DFT results

According to r²SCAN, Nb2VPt (P4_2/mmc, #131) has a hyperbolic window width of 0.00 eV and an avg. Im ε_inter for λ from 800 to 2500 nm of 68. According to r²SCAN, Zr2Ag (Cmcm, #63) has a hyperbolic window width of 0.00 eV and an avg. Im ε_inter for λ from 800 to 2500 nm of 45. At the r²SCAN level, Sr2Ag3ZnIn4 (P-4m2, #115) shows a hyperbolic window width of 0.00 eV and an avg. Im ε_inter for λ from 800 to 2500 nm of 31. At the r²SCAN level, Ca3Zn2In9 (Immm, #71) shows a hyperbolic window width of 0.00 eV and an avg. Im ε_inter for λ from 800 to 2500 nm of 49. At the r²SCAN level, VRh4Pt (Cmmm) shows a hyperbolic window width of 0.00 eV and an avg. Im ε_inter for λ from 800 to 2500 nm of 99. According to r²SCAN, Sn (P6_3/mmc, #194) has a hyperbolic window width of 0.00 eV and an avg. Im ε_inter for λ from 800 to 2500 nm of 75. At the r2SCAN+rVV10 level, Ba2AuGa (R3m, #160) shows a hyperbolic window width of 0.00 eV and an avg. Im ε_inter for λ from 800 to 2500 nm of 31. According to r²SCAN, LaCu (Cmcm) has a hyperbolic window width of 0.00 eV and an avg. Im ε_inter for λ from 800 to 2500 nm of 48. At the r²SCAN level, Ba3Au4Zn7 (C2/m, #12) shows a hyperbolic window width of 0.00 eV and an avg. Im ε_inter for λ from 800 to 2500 nm of 43. According to r²SCAN, Sc2Cu2Sn (Cmmm, #65) has a hyperbolic window width of 0.00 eV and an avg. Im ε_inter for λ from 800 to 2500 nm of 28. According to r²SCAN, LaNi2Zn3 (P6/mmm) has a hyperbolic window width of 0.00 eV and an avg. Im ε_inter for λ from 800 to 2500 nm of 34. At the r²SCAN level, La2Pt3AuGa4 (P-4m2, #115) shows a hyperbolic window width of 0.00 eV and an avg. Im ε_inter for λ from 800 to 2500 nm of 43.